Computed values

crystal & space group & functional & result \\
\hline
ScTa2S6 & C2/m, no. 12 & r²SCAN+rVV10 & modulus of the tantalum nuclear quadrupole coupling e²Qq/h 908 MHz; max. NQR freq. (Ta) 192 MHz \\
CsRbSiTe3 & C2/m & r²SCAN+rVV10 & modulus of the rubidium nuclear quadrupole coupling e²Qq/h 7.13 MHz; max. NQR freq. (Rb) 3.58 MHz; zz component of the Si electric-field-gradient tensor in its principal axis system -2.64 ×10²¹ V/m²; EFG asymmetry parameter η at the Si site 0.72 \\
Sr3AsN & P2_1/m, no. 11 & r²SCAN+rVV10 & modulus of the nitrogen nuclear quadrupole coupling e²Qq/h 1.03 MHz; max. NQR freq. (N) 0.972 MHz \\
Ba2Cu(PO4)2 & C2/m, no. 12 & r²SCAN+U & modulus of the copper nuclear quadrupole coupling e²Qq/h 46.8 MHz; max. NQR freq. (Cu) 23.4 MHz; zz component of the P electric-field-gradient tensor in its principal axis system -1.81 ×10²¹ V/m²; EFG asymmetry parameter η at the P site 0.92 \\
TiPd4Zn2Sn & P4/mmm & r2SCAN meta-GGA & modulus of the palladium nuclear quadrupole coupling e²Qq/h 45.5 MHz; max. NQR freq. (Pd) 13.6 MHz; zz component of the Sn electric-field-gradient tensor in its principal axis system 0.86 ×10²¹ V/m²; EFG asymmetry parameter η at the Sn site 0.00 \\
ordered Na1.5Li0.5ZrO3 & C2/m, no. 12 & r2SCAN meta-GGA & modulus of the zirconium nuclear quadrupole coupling e²Qq/h 18.3 MHz; max. NQR freq. (Zr) 5.49 MHz \\
Co4Ga & I4/m, no. 87 & r2SCAN meta-GGA & modulus of the gallium nuclear quadrupole coupling e²Qq/h 0.337 MHz; max. NQR freq. (Ga) 0.168 MHz \\
LaMg2Pd2 & I4/mmm, no. 139 & r2SCAN meta-GGA & modulus of the magnesium nuclear quadrupole coupling e²Qq/h 0.697 MHz; max. NQR freq. (Mg) 0.209 MHz; zz component of the Pd electric-field-gradient tensor in its principal axis system -7.86 ×10²¹ V/m²; EFG asymmetry parameter η at the Pd site 0.00; modulus of the palladium nuclear quadrupole coupling e²Qq/h 125 MHz; max. NQR freq. (Pd) 37.6 MHz \\
LaMgNiSi2 & I-4m2, no. 119 & r2SCAN meta-GGA & modulus of the magnesium nuclear quadrupole coupling e²Qq/h 2.21 MHz; max. NQR freq. (Mg) 0.662 MHz; zz component of the Ni electric-field-gradient tensor in its principal axis system 0.28 ×10²¹ V/m²; EFG asymmetry parameter η at the Ni site 0.00; modulus of the nickel nuclear quadrupole coupling e²Qq/h 1.10 MHz; max. NQR freq. (Ni) 0.548 MHz \\
Mg6CrVO8 & P4/mmm & r²SCAN+U & modulus of the vanadium nuclear quadrupole coupling e²Qq/h 0.051 MHz; max. NQR freq. (V) 0.011 MHz \\
Nb3AlN & Cmcm, no. 63 & r2SCAN meta-GGA & modulus of the nitrogen nuclear quadrupole coupling e²Qq/h 0.664 MHz; max. NQR freq. (N) 0.632 MHz \\
La3Mg3IrAu2 & P-62m, no. 189 & r2SCAN meta-GGA & modulus of the magnesium nuclear quadrupole coupling e²Qq/h 5.21 MHz; max. NQR freq. (Mg) 1.51 MHz \\
CaMg14Zr & P-6m2 & r2SCAN meta-GGA & modulus of the zirconium nuclear quadrupole coupling e²Qq/h 13.8 MHz; max. NQR freq. (Zr) 4.15 MHz \\
BaCaMg2Ag4 & R-3m & r2SCAN meta-GGA & modulus of the calcium nuclear quadrupole coupling e²Qq/h 1.45 MHz; max. NQR freq. (Ca) 0.310 MHz; zz component of the Mg electric-field-gradient tensor in its principal axis system 2.27 ×10²¹ V/m²; EFG asymmetry parameter η at the Mg site 0.00; modulus of the magnesium nuclear quadrupole coupling e²Qq/h 10.9 MHz; max. NQR freq. (Mg) 3.28 MHz \\
NaCrF6 & Pnma, no. 62 & r²SCAN+U & modulus of the chromium nuclear quadrupole coupling e²Qq/h 35.1 MHz; max. NQR freq. (Cr) 17.7 MHz \\
K4RuH6 & R-3c & r2SCAN meta-GGA & modulus of the hydrogen nuclear quadrupole coupling e²Qq/h 0.053 MHz; max. NQR freq. (H) 0.041 MHz \\